Computed values

[r²SCAN] InAl3PAs3 (#6), neutral vacant arsenic site (site 1 of 6), 32-atom simulation cell (remark: doubtful): net spin moment of the cell = 0.333 μB, largest spin moment on one atom = 0.043 μB
[HSE] Cu2Ge3O8 (#12) (remark: not the ground state): volume = 10.3 Å³/atom
[r²SCAN] CdSe (Fm-3m), Gd substituting for Cd, 1 in 16: density of states within about 0.4 eV of the Fermi level = 0.067 states/eV per atom, spin polarisation near the Fermi level = -3.26 %, net spin moment of the cell = 7.008 μB, largest spin moment on one atom = 6.760 μB
[HSE] PtSnSe, (100) film, about 9 Å thick, with Si for the outermost Sn: electron affinity = 4.55 eV
[r²SCAN] (1 1 0) Ba3Zn4Ge2 surface (#12), 16.5 Å thick film: density of states within about 0.2 eV of the Fermi level = 0.580 states/eV per atom
[r2SCAN+rVV10] (1 1 0) TiRuRhAl surface (#216), 8.5 Å thick film: density of states within about 0.2 eV of the Fermi level = 0.470 states/eV per atom
[r2SCAN+SOC] (0 1 0) Ir3B2 surface (#43), 9.0 Å thick film: work function = 5.25 eV
[r²SCAN] MgCdIn4O8 (#12), germanium substitutional on indium (6-fold site), site fraction 1/8: substitution energy = 0.92 eV
[r²SCAN] MgNi2P2 (I4/mmm), (100) surface, 9.6 Å film: mean distance to the nearest neighbour = 2.297 Å, distance between the film's outermost nuclei = 7.918 Å, shortest distance between two atoms = 2.160 Å
[PET-MAD-S 1.6 (machine-learned potential)] NbV3Rh4In2 (#38): volume = 15.3 Å³/atom
[PET-MAD-S 1.6 (machine-learned potential)] Cu3NiTe4 (#215), iodine substitutional on tellurium, site fraction 1/16: substitution energy = -0.13 eV
[mBEEF] (11-20) MgScS2 surface (#166), 10.8 Å thick film: work function = 3.29 eV
[r²SCAN] In3GaNAs3 (#8): lattice constant a = 13.40 Å, lattice constant b = 4.046 Å, lattice constant c = 7.013 Å, density = 5.789 g/cm³, mean distance to the nearest neighbour = 2.326 Å, β of the conventional cell = 99.82 °
[HSE] RuIr2NiAl4 (#99): theoretical band gap = 0.00 eV
[evGW0@r2SCAN] InGa3Se3S (#6), free-standing 2D crystal, layer number N = 1: theoretical band gap = 3.79 eV
[GGA-PBEsol] ScMnS2 (#123): magnetic moment = 1.05 μB/atom